According to r2SCAN meta-GGA, Sc2ZrB6 [P6/mmm] has a Sc-site V_zz of 1.26 ×10²¹ V/m², an asymmetry parameter η of the Sc EFG tensor of 0.00, a magnitude of e²qQ/h at the Sc site of 6.68 MHz, a highest Sc NQR frequency of 1.43 MHz, a Zr-site V_zz of 3.64 ×10²¹ V/m² and an asymmetry parameter η of the Zr EFG tensor of 0.00.
At the r2SCAN+rVV10 level, AgZr4Se8 [R-3m] shows an unscreened Drude plasma energy of 2.22 eV, a smallest principal value of unscreened ħω_p of 0.91 eV, a lowest bulk plasmon energy of 0.80 eV, a width Δ(ħω) of the transparency band above the plasmon of 0.58 eV, a solar absorptance of an opaque sample of 67 % and a fraction of daylight transmitted by a 10-nm-thick film of 40 %.
According to r2SCAN meta-GGA, MgIrPd2B [P4/mmm] has a G-modulus of 69.2 GPa, a modulus of elasticity in tension of 184 GPa, a Poisson's ratio (μ) of 0.33, a density of 10.4 g/cm³, an inverse volume compressibility of 178 GPa and a universal anisotropy factor A_U of 2.9.
At the r2SCAN meta-GGA level, UPt2Si2 [P4/nmm] shows a product of resistivity and electron mean free path along the least favourable axis of 32.0 ×10⁻¹⁶ Ω m².
At the r2SCAN meta-GGA level, Sc3MoC3 [Cmcm] (remark: metallic, and in good metals electrons carry most of the heat) shows a K/G of 1.71, a speed of longitudinal sound waves of 7.26 km/s, a transverse speed of sound of 4.16 km/s, an average sound velocity of 4.63 km/s, a Θ_D of 571 K and a minimum lattice contribution to the thermal conductivity of 1.5 W m-1 K-1.
At the r2SCAN meta-GGA level, Na3P11 [Pbcn] shows a mean atoms-in-molecules (AIM) charge on Na of 0.86 e and a mean atoms-in-molecules (AIM) charge on P of -0.23 e.
According to r2SCAN meta-GGA, Gd2Zn17 [R-3m] has a Gd-site V_zz of -0.96 ×10²¹ V/m², an asymmetry parameter η of the Gd EFG tensor of 0.14, a magnitude of e²qQ/h at the Gd site of 29.4 MHz and a highest Gd NQR frequency of 14.8 MHz.
According to r2SCAN meta-GGA, LaYPdCu [Amm2] has a La-site V_zz of -5.10 ×10²¹ V/m², an asymmetry parameter η of the La EFG tensor of 0.62, a magnitude of e²qQ/h at the La site of 25.4 MHz, a highest La NQR frequency of 5.22 MHz, an Y-site V_zz of 1.65 ×10²¹ V/m² and an asymmetry parameter η of the Y EFG tensor of 0.46.
At the HSE06 hybrid DFT level, LaAgTe2 [P21/c] shows a calculated direct band gap of 1.27 eV, a calculated SOC-corrected band gap of 1.04 eV and a calculated smallest same-k valence-to-conduction gap with SOC of 1.04 eV.
At the r2SCAN meta-GGA level, ScMg2Zr [P4mm] shows a product of resistivity and electron mean free path along the least favourable axis of 63.7 ×10⁻¹⁶ Ω m².
According to r2SCAN+rVV10, CsCuTe3 [C2/c] has a number of 5p electrons per cesium atom in filled states of 6.0, a Cs 5p-band center vs. VBM (occupied states) of -8.80 eV, a number of 3d electrons per copper atom in filled states of 9.8, a Cu 3d-band center vs. VBM (occupied states) of -2.56 eV, a number of 5s electrons per tellurium atom in filled states of 1.9 and a Te 5s-band center vs. VBM (occupied states) of -11.28 eV.
According to r2SCAN+U, CsK2CeF6 [R3] has a d_NN(Ce–F) of 2.31 Å, a d_NN(K–F) of 2.58 Å and a d_NN(Cs–F) of 2.89 Å.